First-principles data

GGA-PBEsol gives the Nb-In compound Nb3In [P4/mmm] a basal-plane ρe-ph at 300 K of 22.37 μΩ cm, a c-axis electron-phonon resistivity at 300 K of 35.65 μΩ cm, an electron-phonon coupling constant λ of 0.358 and an electron mean free path at 300 K of 6.155 nm. r²SCAN gives Ti2FeCoAl8 [I4/mmm] a magnetic moment of 0.08 μ_B/atom. r²SCAN predicts that Tl2PtIBr5 [I4mm] (remark: doubtful) has a conduction-band effective mass of 0.42 mₑ. optB88-vdW gives InGe2SbSe5 [P3m1] a volume per atom of 27.0 Å³ per atom. r²SCAN predicts that the Zr-Mo compound Zr2Mo [P-3m1] has a DOS near EF (about ±0.2 eV) of 1.165 states/eV per atom, a Drude ħω_p (rms average over x, y and z) of 4.310 eV, an ωp (basal plane) of 4.012 eV, an unscreened plasma frequency along c of 4.852 eV, a direction-averaged ρλ of 10.45 10⁻¹⁶ Ω m² and a bulk resistivity × MFP, basal plane of 11.52 10⁻¹⁶ Ω m². r²SCAN gives RaGa2H6 (radium gallium hydride) [R3m] an E_form of -0.15 eV per atom. Experimentally, unstrained ZnS (sphalerite, F-43m) has a = 5.406 Å (synthetic). Experimentally, unstrained ZnS (β (cubic), F-43m) has a density of 4.1 g/cm³ (theoretical density). r²SCAN gives zinc-blende ZnS (-3% equibiaxial strain in (111)) an a of 5.315 Å, a volumetric mass density of 4.317 g/cm³, an average distance from each atom to its closest neighbor of 2.297 Å, a minimum distance from S to its nearest neighbors of 2.297 Å, a longest S bond length in the first coordination shell of 2.318 Å and an out-of-plane strain ε⊥ for the (111) orientation of 1.942 %. HSE06+D3 predicts that C2BrNO [P-1] (at p = 4.5 GPa) has a min. optical phonon freq. at Γ (imag. as negative) of 55.33 cm-1. HSE gives AgAuCdGeTe4 [I-4] a conduction-band effective mass of 0.04 mₑ. GGA-PBEsol predicts that ScTiPt4Al2 [P4/mmm] (on the lattice of ScTiNi4Al2) has a min. optical phonon freq. at Γ (imag. as negative) of 17.90 cm-1. HSE gives ZnTlAlSe3Te [P1] a min. optical phonon freq. at Γ (imag. as negative) of 58.11 cm-1. GGA-PBEsol gives CaCd2P2 (calcium cadmium phosphide) [P-3m1] (remark: doubtful) an average high-frequency dielectric constant of 12.55 and a directionally averaged long-wavelength refractive index of 3.543. LDA gives SrClBr [R-3m] (+1% equibiaxial strain in (11-20)) a strain energy of 0.801 meV per atom and an average in-plane stress (σxx + σyy)/2 (tensile > 0) of 0.493 GPa. SevenNet-l3i5 (machine-learned potential) predicts that K2CdSnS4 (potassium cadmium tin sulfide) [C2] (+1.6% [010] uniaxial strain, lateral dimensions fixed) has a strain energy of 0.461 meV per atom and an axial stress under uniaxial loading (tensile positive) of 0.307 GPa. r²SCAN gives the Ag-Rh-Zn compound Ag2Rh3Zn [P4/mmm] a volumetric mass density of 10.98 g/cm³, an average distance from each atom to its closest neighbor of 2.680 Å, an a of 2.764 Å, a unit-cell edge length c of 11.68 Å and an average distance from the Rh site to its 12 nearest neighbors of 2.762 Å. GGA-PBEsol predicts that the Ta-Ni-Cu compound TaNi4Cu [F-43m] has a min. optical phonon freq. at Γ (imag. as negative) of 77.05 cm-1, an electron-phonon coupling constant λ of 0.283 and an electron mean free path at 300 K of 4.728 nm. r²SCAN predicts that InAl4PAs4 [R3m] (+2% biaxial strain in the (0001) plane) has a strain energy of 9.242 meV per atom and an average in-plane stress (σxx + σyy)/2 (tensile > 0) of 3.081 GPa. rev-vdW-DF2 predicts that Sn3GeSi6 [R3m] has an E_form of 0.17 eV per atom. HSE06+D3(BJ) gives WSeCl4 [P-1] a theoretical bandgap energy of 2.28 eV. HSE predicts that the Nb-Pd compound Nb5Pd [Cmmm] (+1% equibiaxial strain in (010)) has a DOS near EF (about ±0.2 eV) of 0.660 states/eV per atom, a strain energy of 2.807 meV per atom and an average in-plane stress (σxx + σyy)/2 (tensile > 0) of 2.599 GPa. WC gives hexagonal InFeO3 [P63/mmc] (at p = 3 GPa) (remark: not the ground state) a DOS near EF (about ±0.2 eV) of 0.501 states/eV per atom, a spin polarization ratio near the Fermi energy of 42.00 % and a largest single-site spin moment (m_max) of 3.801 μ_B. GGA-PBEsol predicts that Rb2LiAlF6 (rubidium lithium aluminum fluoride) [P-3m1] (-1% equibiaxial strain in (11-20)) has a strain energy of 0.616 meV per atom and an average in-plane stress (σxx + σyy)/2 (tensile > 0) of -0.685 GPa. Experiment gives Mg2SnO4 (Fd-3m) a density of 4.74 g/cm³. r²SCAN gives magnesium orthostannate [P-3m1] a volumetric mass density of 4.568 g/cm³, an average distance from each atom to its closest neighbor of 1.976 Å, an a of 6.081 Å, a unit-cell edge length c of 5.253 Å and an average distance from the Sn site to its 4 nearest neighbors of 1.958 Å. GGA-PBEsol gives the Co-Al compound Co3Al [Fm-3m] (remark: without LO-TO splitting) a highest phonon wavenumber at q = 0 (without LO–TO splitting) of 360 cm-1. r²SCAN gives B2Al3P2As3 [R3m] a direction-averaged hole mass mh (harmonic mean) of 0.297 mₑ. PET-OMAD-S (machine-learned potential) gives Ga3AlAs2Bi2 [Cmm2] a G_Hill of 24.69 GPa, a Hill Young's modulus EH of 63.60 GPa, a Voigt-Reuss-Hill Poisson ratio ν_VRH of 0.288, a longitudinal wave speed cL in a polycrystal of 3.662 km s⁻¹, a polycrystalline shear wave velocity of 1.998 km s⁻¹ and a Debye temperature ΘD from the average sound velocity of 221.2 K. GGA-PBEsol predicts that the Ta-Mo compound Ta2Mo3 [Fmmm] has a min. optical phonon freq. at Γ (imag. as negative) of 81.60 cm-1. r²SCAN predicts that Sc3ZnO (scandium zinc oxide) [Pm-3m] has an a of 4.346 Å, a volumetric mass density of 4.375 g/cm³ and an average distance from each atom to its closest neighbor of 2.353 Å. GGA-PBEsol predicts that Cs3RbTe2 (cesium rubidium telluride) [P-4m2] (at p = 0.5 GPa) has a min. optical phonon freq. at Γ (imag. as negative) of 38.39 cm-1, an average high-frequency dielectric constant of 3.681, a directionally averaged long-wavelength refractive index of 1.919 and an optical birefringence (extraordinary minus ordinary) of 0.001. PET-MAD-S 1.6 (machine-learned potential) gives the Ba-Mg-Zn compound BaMg2Zn2 [I4/mmm] (remark: without LO-TO splitting) a highest phonon wavenumber at q = 0 (without LO–TO splitting) of 215 cm-1. GGA-PBEsol predicts that Ga4AlAs3Sb2 [R3m] (+2.4% equibiaxial strain in (10-10)) has a strain energy of 9.984 meV per atom and an average in-plane stress (σxx + σyy)/2 (tensile > 0) of 2.700 GPa. GGA-PBEsol predicts that Y3ScC2Te2 [P3m1] (remark: without LO-TO splitting) has a highest phonon wavenumber at q = 0 (without LO–TO splitting) of 461 cm-1.